DFT results

monoclinic Nb4Ir3Pt (space group P2/m, no. 10) | r²SCAN | formation energy -0.6 eV per atom
Ba2NpF8 (space group C2/m) | r2SCAN+U | formation energy -4.1 eV per atom
tetragonal Sr5Sb3O (space group I4/mcm, no. 140) | r2SCAN+rVV10 | formation energy -1.7 eV per atom
rhombohedral TaNb(PO4)3 (space group R3c, no. 161) | r²SCAN | formation energy -2.6 eV per atom